Calculated properties

[DFT (r2SCAN)] strontium phosphide (Sr₃P₄) (space group Fdd2), (010) surface, 4.3 Å thick layer: theoretical band gap = 1.62 eV
[optB88-vdW] ordered AgCd₀.₅Hg₀.₅AsS₃ (space group P1): mean electron mass = 0.47 m_e
[rVV10] Sb₂SSeTe (space group P2₁/m), (010) surface, 8.1 Å thick layer: theoretical band gap = 1.10 eV
[PET-OMat-S (machine-learned potential)] TlBiSeTe (space group R3m): volume = 33.7 Å³/atom
[r2SCAN+D4] In3GaSe3S (space group Cm), sheet, 2 layers: mean electron mass = 0.20 m_e
[DFT-PBEsol] TiSiO₄ (space group Cmmm): bulk modulus = 257 GPa
[DFT-PBEsol] ordered YTa₀.₅Nb₀.₅O₄ (space group P2): hole mass (harmonic mean over directions) = 1.764 m_e, energy of mixing from YTaO4 and YNbO4 in the P2/c structure = 0.168 meV/atom
[DFT-PBEsol] rutile GeO2 (space group P42/mnm), (001) surface, 4.3 Å film: electron affinity = 6.34 eV